- Cs2Bi2O5 (No. 1), -1.5% uniaxial strain along [100]: DFT (PBEsol) (remark: without LO-TO splitting) highest-frequency Γ mode without LO–TO splitting 541 cm⁻¹
- CSn3 (P3m1): HSE06 hybrid DFT cell volume per atom 23.2 Å³ per atom